DFT results

1. reaction Cu(acac)2* + H* → Cu(acac)* + Hacac* on Al-terminated θ-CuAl2(001) precovered with 16.4 H per nm², 1.83 nm² cell, Hacac: acetylacetone (enol), acac: acetylacetonate: optB88-vdW//rev-vdW-DF2 (remark: the same calculation in rev-vdW-DF2 missed its lab check on clean surfaces' barriers; the surface itself rearranges; the layer rearranges into a higher form than its reference, and a lower one may exist; may include a further rebuilding of the surface; only an estimate, as no saddle converged; further bonds break past the saddle) E$_{TS}$ − E$_{IS}$, with the reactants adsorbed separately as the initial state 2.05 eV
2. reaction Ir(EtCp)(cod)* + O* → Ir(cyclo[C(CHCH3)CHCHCHCH])(cod)* + OH* on Ir(211), cod: 1,5-cyclooctadiene: RPBE//rev-vdW-DF2 (remark: an adsorbate's ring lies on the surface, and has nearly left its metal; a lower path, on which other bonds change too, may exist; the barrier may be far too high, as the path may not begin at the reactant's lowest pose) E$_{TS}$ − E$_{IS}$, with the reactants adsorbed separately as the initial state 1.60 eV
3. reaction HfCp2* + H* → Hf(Cp)* + CpH* on Hf/N-terminated HfN(100): RPBE//rev-vdW-DF2 (remark: only an estimate, as no saddle converged) E$_{TS}$ − E$_{IS}$, with the reactants adsorbed separately as the initial state 2.78 eV
4. reaction ScCp2Cl* + H* → ScCpCl* + CpH* on Al/Sc-terminated Al3Sc(111) precovered with 10.3 H per nm², 2.03 nm² cell: rev-vdW-DF2 (remark: this method missed its lab check on clean surfaces' barriers; only an estimate, as no saddle converged) E$_{TS}$ − E$_{IS}$, with the reactants adsorbed separately as the initial state 1.51 eV
5. hydrogen abstraction from H$_{2}$O$_{2}$* by acac*, yielding OOH* and Hacac*, on Ni(111), Hacac: acetylacetone (enol), acac: acetylacetonate: rev-vdW-DF2 (remark: this method missed its lab check; only an estimate, as no saddle converged; a reactant or product has no intact minimum) E$_{TS}$ − E$_{IS}$, with the reactants adsorbed separately as the initial state 0.30 eV
6. the reaction Al(CH3CH(CH2)CH3)3* + RuCl2(CO)3* → Al(CH3CH(CH2)CH3)3Cl* + RuCl(CO)3* on Al/Ru-terminated RuAl(110): r2SCAN+rVV10//rev-vdW-DF2 (remark: the same calculation in rev-vdW-DF2 missed its lab check; close to its periodic image, so may depend on the cell's size; a much lower path may exist; only an estimate, as no saddle converged; the slab's lower magnetic state isn't used) E$_{TS}$ − E$_{IS}$, with the reactants adsorbed separately as the initial state 3.60 eV
7. the reaction H2* + Cl* → HCl* + H* on Al-terminated Al3Ta(110) precovered with 8.6 Cl per nm², 1.4 nm² cell: optB88-vdW//rev-vdW-DF2 (remark: the same calculation in rev-vdW-DF2 missed its lab check on clean surfaces' barriers; the surface itself rearranges; an adsorbed state may be short-lived; the layer has a lower arrangement that the search missed; may include a further rebuilding of the surface) E$_{TS}$ − E$_{IS}$, with the reactants adsorbed separately as the initial state 1.85 eV
8. surface reaction TiBr$_{4}$* + SiCl$_{3}$* → TiBr$_{3}$* + SiBrCl$_{3}$* on the Si-terminated TiSi(210) surface (axes b < c < a): optB88-vdW//rev-vdW-DF2 (remark: the same calculation in rev-vdW-DF2 missed its lab check; only an estimate, as no saddle converged; the top lies below the separated reactants or products) E$_{TS}$ − E$_{IS}$, with the reactants adsorbed separately as the initial state 1.31 eV
9. elementary step Mo(OH)Cl$_{4}$* + H* → MoCl$_{4}$* + H$_{2}$O* on β-Mo$_{2}$N(001) with mixed Mo/N termination: RPBE//rev-vdW-DF2 (remark: only an estimate, as no saddle converged) E$_{TS}$ − E$_{IS}$, with the reactants adsorbed separately as the initial state 1.90 eV
10. H$_{2}$* + Cl* ⟶ HCl* + H* over the Si termination of HfSi(210) (axes b < c < a): rev-vdW-DF2 (remark: this method missed its lab check; freeing the products takes more than this barrier; a reactant or product has no intact minimum) E$_{TS}$ − E$_{IS}$, with the reactants adsorbed separately as the initial state 1.49 eV
11. CCCHCHO* + O* → CCCHCO* + OH* on Rh(100): RPBE//rev-vdW-DF2 E$_{TS}$ − E$_{IS}$, with the reactants adsorbed separately as the initial state 1.41 eV
12. reaction Ni(tmeda)Cl$_{2}$* + AlH$_{2}$* → Ni(tmeda)Cl* + AlH$_{2}$Cl* on Al-terminated NiAl(100), tmeda: tetramethylethylenediamine: r2SCAN+rVV10//rev-vdW-DF2 (remark: the same calculation in rev-vdW-DF2 missed its lab check; the barrier may be too low, as DFT didn't follow the whole path; the barrier may be far too high, as the path may not begin at the reactant's lowest pose) E$_{TS}$ − E$_{IS}$, with the reactants adsorbed separately as the initial state 1.01 eV
13. Co(TMEDA)Cl$_{2}$* + Si* → Co(TMEDA)Cl* + SiCl* on Co(0001), tmeda: tetramethylethylenediamine: RPBE//rev-vdW-DF2 (remark: a bond is so stretched that an adsorbate may be little more than its pieces; close to its periodic image, so may depend on the cell's size; only an estimate, as no saddle converged; further bonds break past the saddle) E$_{TS}$ − E$_{IS}$, with the reactants adsorbed separately as the initial state 0.47 eV
14. the reaction H2O* + I* → HI* + OH* on Co/Si-terminated CoSi2(110): RPBE//rev-vdW-DF2 E$_{TS}$ − E$_{IS}$, with the reactants adsorbed separately as the initial state 0.68 eV
15. surface reaction Ta(CH$_{3}$O)$_{2}$(NH$_{2}$)(ads) + H(ads) → Ta(CH$_{3}$O)(NH$_{2}$)(ads) + CH$_{3}$OH(ads) on N-terminated ε-TaN(10$\bar{1}$1): rev-vdW-DF2 (remark: this method missed its lab check; probably too high; only an estimate, as no saddle converged) E$_{TS}$ − E$_{IS}$, with the reactants adsorbed separately as the initial state 1.60 eV
16. the reaction ZrF4* + SiH3* → ZrF3* + SiH3F* on Si-terminated ZrSi2(021) (axes c < a < b): RPBE//rev-vdW-DF2 (remark: the saddle is only one stage's, and another may be higher; DFT didn't follow the whole path) E$_{TS}$ − E$_{IS}$, with the reactants adsorbed separately as the initial state 1.28 eV